Computed values

Within r2SCAN, triclinic SnTi$_{4}$O$_{10}$(111) surface (space group #2) is found to have a surface formation energy of 0.93 J/m². tetragonal AgBaTeF(101) surface (space group #129) was studied in r²SCAN+rVV10, where its surface formation energy equals 0.63 J/m². defect-spinel Al$_{2}$S$_{3}$(110) surface was studied in r2SCAN, where its surface formation energy equals 0.36 J/m². Within r2SCAN, the (170) surface of CrMnB3 (space group Cmcm) is found to have a surface formation energy of 2.43 J/m².